First-principles data

Formula	Symmetry	System	Method	Result
Ag$_5$CuIn$_2$	Pmm2	-	r²SCAN	computed bandgap energy 0.0 eV
Sb$_2$Te$_3$ (antimony tritelluride)	-	sheet, biaxially strained in plane by +1%	PET-OMat-S (machine-learned potential)	lowest optical phonon frequency at Γ (imaginary shown as negative) 43.88 cm^-1